DFT results

According to HSE06+D3, As2Se3 (space group R-3m) has a theoretical minimum direct band gap of 0.59 eV, a bandgap calculated with spin–orbit coupling (SOC) of 0.50 eV, a mass per unit volume of 5.94 g cm⁻³ and an E_compound − E_competing phases of 21 meV per atom. As measured, As2Se3 (amorphous) has an optical gap of 1.75 eV (approximate) and a density of 4.55 g/cm³. As measured, As2Se3 (phase not stated) has a smallest direct gap of 2.0 eV (single crystal, 300 K, optical absorption). At the hybrid DFT (HSE06) level, CaAl₂Ge₂O₈ (space group P-1) shows a theoretical minimum direct band gap of 5.85 eV and a bandgap calculated with spin–orbit coupling (SOC) of 5.85 eV. According to hybrid DFT (HSE06), ZnSb₂O₄ (space group P4₂/mbc) has a theoretical minimum direct band gap of 3.66 eV and a bandgap calculated with spin–orbit coupling (SOC) of 3.62 eV. At the hybrid DFT (HSE06) level, RbNaO (space group P4/nmm) shows a theoretical minimum direct band gap of 3.93 eV.